BaAgAlH6 (F-43m), Cd_Al, 1 out of 4 | PET-OMat-S (machine-learned potential) | energy of substitution: 1.15 eV
Rb2NiCl5 (I4mm), (100) surface, 14.1 Å film | PBEsol+DMFT | largest lasting magnetic moment of any d shell in the paramagnetic regime: 1.039 Bohr magnetons | largest instantaneous d-shell moment m_inst: 1.389 Bohr magnetons